DFT results

MgNi$_{6}$Si$_{4}$ [P$\bar{6}$m2] / r2SCAN meta-GGA / wavelength (dip in reflectance) 630 nm / reflectance (dip in reflectance) 46 %
LaScIn$_{2}$ [P4/mmm] / r2SCAN meta-GGA / wavelength (dip in reflectance) 700 nm / reflectance (dip in reflectance) 57 %
HgIBr3 [C2/m] / r²SCAN+rVV10 / wavelength (dip in reflectance) 670 nm / reflectance (dip in reflectance) 13 %
Y5PSe4 [I4/mmm] / r2SCAN meta-GGA / wavelength (dip in reflectance) 450 nm / reflectance (dip in reflectance) 14 %
TiTa$_{5}$W$_{2}$ [I4/mmm] / r2SCAN meta-GGA / wavelength (dip in reflectance) 520 nm / reflectance (dip in reflectance) 45 %
NiSc$_{6}$Se$_{5}$ [C2/m] / r2SCAN meta-GGA / wavelength (dip in reflectance) 550 nm / reflectance (dip in reflectance) 26 %
MgRh5Al6 [Immm] / r2SCAN meta-GGA / wavelength (dip in reflectance) 420 nm / reflectance (dip in reflectance) 33 %
CmO2 [Fm-3m] / r2SCAN meta-GGA / wavelength (dip in reflectance) 440 nm / reflectance (dip in reflectance) 8 %